Calculated properties

At the PBEsol ΔSCF on r2SCAN geometries level, Be on B's site next to C on B's site in h-BN (space group P63/mmc) (at the measured lattice, charge 0, atom: C with 3 N at 1.33 to 1.39 Å, part of the defect) (remark: such values missed their lab check) shows a core-level C 1s binding-energy shift (relative to C on N's site at charge -1) of 8.46 eV.

At the DFT-r2SCAN level, the Sb_Ir defect in tetragonal IrO2 (space group P42/mnm) (chemical potentials bounded by the elemental phases or spontaneous vacancy formation, competing compounds not considered) (remark: not checked against measurements) shows a solution energy (Ir-rich, Sb from bulk Sb) of -1.35 eV and a solution energy (O-rich, Sb from bulk Sb) of -4.21 eV.